Simulation summary

gaseous hfac, name: the neutral radical of the hexafluoroacetylacetonato ligand; PBE0-D3(BJ)//ωB97X-D3(BJ) (remark: this method's mean absolute error is over its lab check's limit); EA_ad: 3.99 eV
gaseous BCl2(NH2), name: aminodichloroborane; PBE0-D3(BJ)//ωB97X-D3(BJ) (remark: not checked against measurements; the ion is at best metastable; a dipole-bound anion wouldn't show in this basis); EA_ad: -0.58 eV
gaseous TeO2Cl, name: chlorodioxotellurium; B2GP-PLYP-D3(BJ)//ωB97X-D3(BJ); EA_ad: 4.62 eV
gaseous CH3CH2CHC(O)OH; ωB97M-V//ωB97X-D3(BJ) (remark: not checked against measurements); EA_ad: 1.57 eV
gaseous Nb(SH)4, name: tetrakis(sulfanyl)niobium; PBE0-D3(BJ)//ωB97X-D3(BJ) (remark: not checked against measurements; a ground state's spin is unsure); EA_ad: 1.81 eV; E(neutral) − E(anion) at the anion's equilibrium geometry: 2.33 eV
gaseous VCp, name: (cyclopentadienyl)vanadium; B2GP-PLYP-D3(BJ)//ωB97X-D3(BJ) (remark: not checked against measurements; a ground state's spin is unsure); EA_ad: 0.36 eV; E(neutral) − E(anion) at the anion's equilibrium geometry: 0.31 eV
gaseous GaH3(SMe2), name: (dimethyl sulfide)trihydridogallium; ωB97M-V//ωB97X-D3(BJ) (remark: not checked against measurements; the ion is at best metastable; a dipole-bound anion wouldn't show in this basis); adiabatic electron affinity (anion is a weakly bound complex of fragments): -0.19 eV
gaseous SiF3(NHMe2), name: (dimethylamine)trifluorosilicon; ωB97M-V//ωB97X-D3(BJ) (remark: not checked against measurements); adiabatic electron affinity (anion is a weakly bound complex of fragments): 2.18 eV
gaseous Hf(NMe2)(OEt), name: (dimethylamido)(ethoxo)hafnium; B2GP-PLYP-D3(BJ)//ωB97X-D3(BJ) (remark: not checked against measurements; more diffuse functions might bind the anion more); EA_ad: 0.01 eV; E(neutral) − E(anion) at the anion's equilibrium geometry: 0.16 eV
gaseous Ru(MeCp), name: (methylcyclopentadienyl)ruthenium; ωB97M-V//ωB97X-D3(BJ) (remark: not checked against measurements; a ground state's spin is unsure); EA_ad: 0.36 eV; E(neutral) − E(anion) at the anion's equilibrium geometry: 0.33 eV
gaseous Zr(MeCp)2Me, name: methylbis(methylcyclopentadienyl)zirconium; r2SCAN-D4//ωB97X-D3(BJ) (remark: not checked against measurements; a ground state's spin is unsure); EA_ad: 0.21 eV; E(neutral) − E(anion) at the anion's equilibrium geometry: 0.26 eV
gaseous TeH, name: tellurium monohydride; r2SCAN-D4//ωB97X-D3(BJ) (remark: this method's mean absolute error is over its lab check's limit); EA_ad: 1.99 eV
gaseous SiMeF2, name: difluoro(methyl)silicon; CCSD(T)//ωB97X-D3(BJ); EA_ad: 1.62 eV
gaseous InMe(NH2), name: amido(methyl)indium; ωB97M-V//ωB97X-D3(BJ) (remark: not checked against measurements; a structure keeps a stray imaginary mode); EA_ad: 1.48 eV; E(neutral) − E(anion) at the anion's equilibrium geometry: 1.71 eV
gaseous Zr(NH2)3(NMe2), name: triamido(dimethylamido)zirconium; B2GP-PLYP-D3(BJ)//ωB97X-D3(BJ) (remark: not checked against measurements; more diffuse functions might bind the anion more; the ion is at best metastable); EA_ad: -0.55 eV; E(neutral) − E(anion) at the anion's equilibrium geometry: 0.13 eV
gaseous Rh(EtCp)2, name: bis(ethylcyclopentadienyl)rhodium; PBE0-D3(BJ)//ωB97X-D3(BJ) (remark: not checked against measurements; a ground state's spin is unsure); EA_ad: 0.17 eV; E(neutral) − E(anion) at the anion's equilibrium geometry: 0.88 eV
gaseous ZrCpF, name: (cyclopentadienyl)fluorozirconium; ωB97M-V//ωB97X-D3(BJ) (remark: not checked against measurements; a ground state's spin is unsure); EA_ad: 0.48 eV; E(neutral) − E(anion) at the anion's equilibrium geometry: 0.49 eV
gaseous GaH3(NHMe2), name: (dimethylamine)trihydridogallium; CCSD(T)//ωB97X-D3(BJ) (remark: not checked against measurements; the ion is at best metastable; a dipole-bound anion wouldn't show in this basis); adiabatic electron affinity (anion is a weakly bound complex of fragments): -0.50 eV
gaseous Ir(dmae)2, name: bis(2-dimethylaminoethoxo)iridium; r2SCAN-D4//ωB97X-D3(BJ) (remark: not checked against measurements; more diffuse functions might bind the anion more; the ion is at best metastable); EA_ad: -0.13 eV; E(neutral) − E(anion) at the anion's equilibrium geometry: 0.12 eV
gaseous WI5, name: tungsten pentaiodide; ωB97M-V//ωB97X-D3(BJ) (remark: not checked against measurements); EA_ad: 3.98 eV
gaseous Rh(MeCp)(cod), name: (1,5-cyclooctadiene)(methylcyclopentadienyl)rhodium; PBE0-D3(BJ)//ωB97X-D3(BJ) (remark: not checked against measurements; the ion is at best metastable); EA_ad: -0.33 eV; E(neutral) − E(anion) at the anion's equilibrium geometry: 0.21 eV
gaseous AlMe3, name: trimethylaluminium (TMA); PBE0-D3(BJ)//ωB97X-D3(BJ) (remark: not checked against measurements; the ion is at best metastable); EA_ad: 0.00 eV; E(neutral) − E(anion) at the anion's equilibrium geometry: 0.68 eV
gaseous Hf(NMe2)3(OH), name: tris(dimethylamido)(hydroxo)hafnium; r2SCAN-D4//ωB97X-D3(BJ) (remark: not checked against measurements; more diffuse functions might bind the anion more; the ion is at best metastable); EA_ad: -0.48 eV; E(neutral) − E(anion) at the anion's equilibrium geometry: 0.36 eV
gaseous Pt(allyl)2, name: bis(allyl)platinum; B2GP-PLYP-D3(BJ)//ωB97X-D3(BJ) (remark: not checked against measurements; the ion is at best metastable); electron affinity (adiabatic, anion rearranged): -0.19 eV; vertical detachment energy of the rearranged anion: 0.29 eV
gaseous PGMEA, name: 1-methoxy-2-propyl acetate; PBE0-D3(BJ)//ωB97X-D3(BJ) (remark: not checked against measurements; the ion is at best metastable); adiabatic electron affinity (anion is a weakly bound complex of fragments): -0.10 eV
gaseous GaH3(NMe3), name: trihydrido(trimethylamine)gallium; PBE0-D3(BJ)//ωB97X-D3(BJ) (remark: not checked against measurements; the ion is at best metastable; a dipole-bound anion wouldn't show in this basis); adiabatic electron affinity (anion is a weakly bound complex of fragments): -0.52 eV
gaseous ZnMe(OiPr), name: isopropoxo(methyl)zinc; PBE0-D3(BJ)//ωB97X-D3(BJ) (remark: not checked against measurements; the ion is at best metastable); EA_ad: -0.15 eV; E(neutral) − E(anion) at the anion's equilibrium geometry: 0.96 eV
gaseous NtBu, name: tert-butylnitrene; CCSD(T)//ωB97X-D3(BJ); EA_ad: 0.32 eV
gaseous AlHFCl, name: chlorofluorohydridoaluminium; PBE0-D3(BJ)//ωB97X-D3(BJ) (remark: not checked against measurements); EA_ad: 0.85 eV; E(neutral) − E(anion) at the anion's equilibrium geometry: 1.89 eV
gaseous SiEtCl3, name: trichloro(ethyl)silane; CCSD(T)//ωB97X-D3(BJ); EA_ad: 0.21 eV
gaseous SnH2Me2, name: dihydridodimethyltin; PBE0-D3(BJ)//ωB97X-D3(BJ) (remark: not checked against measurements; the ion is at best metastable); EA_ad: -0.64 eV; E(neutral) − E(anion) at the anion's equilibrium geometry: 0.66 eV
gaseous SiMe(CF3), name: methyl(trifluoromethyl)silicon; r2SCAN-D4//ωB97X-D3(BJ) (remark: this method's mean absolute error is over its lab check's limit); EA_ad: 1.58 eV